First-principles data

compound	space group	system	theory	remark	result
(101)-oriented α-cristobalite SiO2 with a single-silanol surface concentration of 4.9 × 10¹⁴ cm⁻²	-	O atom (in C4H12NO3Si; bonded to 2 O; accepting an H bond from O) of the adsorbed product of the step O-SiH2(NHtBu)* + O3 → O-SiH(NHtBu)(OOOH)* (earlier: SiH2(NHtBu)2 binds at O-H and loses NHtBu as tBuNH2), θ = 0.61 nm⁻²	PBEsol ΔSCF on r2SCAN+rVV10 geometries	its lab check passed, but had no case like this; the product may have lower forms; less sure, as electrons probably drifted into a level that the hole pulls down	O 1s binding energy (referenced to the vacuum level of the adsorbate-free surface, calibrated to one measured line) 541.08 eV; ΔEB(O 1s) relative to the substrate line 3.14 eV
(2×2) N-adatom reconstruction of InN(0001) (otherwise H-covered)	-	reaction SiH3* + H* → SiH4(g) (recombinative desorption) at an adatom and the nearest rest atom (N-SiH3 and In-H), lateral cell area of 1.30 nm²	RPBE//r2SCAN+rVV10	not checked against measurements; a structure isn't fully relaxed; the reference surface relaxed to a lower form	ΔE_rxn (separated products) 2.39 eV; E_des (product) -0.06 eV
(Sr, Ge) co-doped layered hexagonal AlN with 4.17% Sr and 4.17% Ge on the cation sites, layers held flat	-	σ = 0, single SQS configuration, Al44Sr2Ge2N48	r2SCAN+rVV10	not checked against measurements	lattice constant a 3.327 Å; c-axis lattice parameter 4.224 Å
amorphous InGaZnO4 generated with a cooling rate of 270 K/ps	-	O atom (neighbours Ga at 1.84 Å (which has 4 O), Zn at 1.99 Å (4 O), Zn at 2.04 Å (4 O); 1.84 Å from the defect) at an O vacancy with one H 4.0 Å away (charge +1; as H on metal; the missing O was bonded to 1 In and 2 Zn; the metals nearest to the vacant site are Zn at 1.8 Å, In at 2.2 Å, Zn at 2.3 Å, In at 2.8 Å and Ga at 3.1 Å)	r²SCAN	such values missed their lab check; a learned potential made the glass; includes a lasting rearrangement of the glass; the sign means little, as η is near 1	¹⁷O quadrupole coupling C_Q (eQV_zz/h) 2.69 MHz; asymmetry ηQ of the quadrupole coupling tensor 0.92
transition-state structure for N diffusing into Al3Ti(110) (Al termination)	-	5.7 N nm⁻² adsorbed layer with 4 atoms per cell, most weakly bound atom, between its lowest-energy site at depth 0 to 2.15 Å and that at depth 2.15 to 5 Å, other atoms of the layer left on the surface	rev-vdW-DF2	-	N vib. freq. (fixed host, lower of 2 modes ⊥ to path) 445 cm⁻¹; ν⊥(N) (higher of two modes perpendicular to the path, fixed host) 663 cm⁻¹
gaseous MoF2Cl2	-	name: dichlorodifluoromolybdenum	G0W0@ωB97X-D3(BJ)//ωB97X-D3(BJ)	not checked against measurements	binding energy of occupied level 7, counted from the highest, with levels of like energy grouped 13.2 eV; binding energy of occupied level 8, counted from the highest, with levels of like energy grouped 13.8 eV; binding energy of occupied level 9, counted from the highest, with levels of like energy grouped 14.0 eV; binding energy of occupied level 10, counted from the highest, with levels of like energy grouped 14.1 eV; binding energy of occupied level 11, counted from the highest, with levels of like energy grouped 14.2 eV; binding energy of occupied level 12, counted from the highest, with levels of like energy grouped 15.4 eV
bare AlN(10-10)	-	ordered monolayer of the phosphonic acid C12H27O3P (R-PO(OH)2 → RPO3H* + H*, R = dodecyl, H* on a surface anion), 4.32 molecules per nm², 2 per cell	rev-vdW-DF2	this kind of calculation missed its lab check; protons moved, so the layer isn't quite the equation's product; the molecules pull a cation off the surface, and may etch it	SAM thickness (uncoated surface's top atom to molecules' top atom, H atoms excluded) 15.0 Å
gas-phase abstraction Rh(EtCp)(cod) + CH3 → Rh(cyclo[C(CH2CH2)CHCHCHCH])(cod) + CH4	-	cod: 1,5-cyclooctadiene	ωB97X-D3(BJ)	-	ΔS of reaction at 1 bar and 298 K 3.1 J/(mol K); ΔZPE_rxn -0.3 kJ mol⁻¹
amorphous In-Ga-Zn-O (In:Ga:Zn = 1:2:1)	-	O atom (bonded to 1 In and 2 Ga at 1.85 to 2.13 Å), pristine structure from quench run 7	r²SCAN	such values missed their lab check; a learned potential made the glass	¹⁷O quadrupole coupling C_Q (eQV_zz/h) 4.47 MHz; asymmetry ηQ of the quadrupole coupling tensor 0.80
bare Cu(111)	-	C atom (in a molecule with no bond to the surface; bonded to H, N and C; one of 2 alike) of intact adsorbed pyrrole, coverage 1.14 per nm²	RPBE ΔSCF on r2SCAN+rVV10 geometries	its lab check passed, but had no case like this; a charge-transfer final state, so the main line may lie higher	BE(C 1s) relative to the Fermi edge with single-line experimental calibration 285.30 eV
interstitial O near the interface of amorphous Al2O3 on amorphous In3GaZn2O8	-	6.2 Å into the amorphous In3GaZn2O8 from interface 2, bonded to 1 In + 2 O at charge +2, bonded to 2 In + 1 Zn at charge -2	HSE	one site in one model; a metastable level; this method missed its lab check	trap energy ET − EV for the +1/0 transition, with respect to the a-In3GaZn2O8 valence band 1.04 eV; trap level (+1/0) below EC of a-In3GaZn2O8 1.23 eV; trap energy ET − EV for the +1/0 transition, with respect to the a-Al2O3 valence band 1.50 eV; trap level (+1/0) below EC of a-Al2O3 3.94 eV
amorphous In-Ga-Zn-O (In:Ga:Zn = 2:1:2)	-	O atom (bonded to 1 In, 1 Ga and 1 Zn; to 1 In, 1 Ga and 2 Zn without the defect; 2.80 Å from the defect) at interstitial H (charge +1; as a hydroxyl; nearest metals Ga at 2.4 Å, Zn at 2.4 Å, Ga at 2.9 Å, Zn at 3.0 Å and In at 3.3 Å)	LAK on r2SCAN geometries	such values missed their lab check; a learned potential made the glass; the sign means little, as η is near 1	¹⁷O quadrupole coupling C_Q (eQV_zz/h) 4.26 MHz
reaction Ru(dmbd)* → Ru* + dmbd* on Al/Ru-terminated RuAl(110)	-	dmbd: 2,3-dimethylbutadiene	rev-vdW-DF2	this method missed its lab check; a much lower path may exist; DFT didn't follow the whole path	activation energy (Ea) relative to the adsorbed reactant state 1.15 eV
IrSi (iridium monosilicide)	Pnma	Ca replacing Si	r²SCAN	-	net Bader charge of calcium 1.26 e; local magnetic moment on Ca 0 Bohr magnetons; relaxation volume 11.8 Å³; shortest Ca-Ir interatomic distance 2.67 Å; shortest Ca-Si interatomic distance 2.88 Å
the reaction CH3CH(CH3)OH* → CH3CH(CH3)O* + H* on Mo(110) precovered with 1.7 C6H6 per nm²	-	1.75 nm² cell	harmonic transition-state theory on rev-vdW-DF2	this method missed its lab check on clean surfaces' barriers; any barrier to entering the layer is left out; may be too fast, as any rise to the separated fragments isn't counted	base-10 logarithm of the reaction probability per incident gas molecule at 300 °C, if not blocked by the layer 0.0
SiO2/GaN stack with interfaces on the polar GaN faces	-	added F atom (bonded to 1 Si at 1.68 Å and 1 Ga at 2.12 Å with an angle of 118°; 1.0 Å into the amorphous SiO2 from the interface at the Ga face (0001) of GaN) at an O vacancy with added F (charge +1; 1.0 Å into the amorphous SiO2 from the interface at the Ga face (0001) of GaN) in a stack	HSE	one small model of the interface	IAO atomic charge of fluorine in the electronic ground state -0.47 e